Formula & Functional & Remark & Energy of substitutional Ta relative to the lowest-energy Ta configuration there [eV] & Energy of the Ta_Ru–v_Ru pair above the most favourable Ta configuration there [eV] \\
\hline
grain-boundary diffusion of Ta along the (11-21)[1-100] symmetric tilt boundary of hcp Ru & PBEsol & the same calculation in r2SCAN missed its lab check & 0.00 & 1.82 \\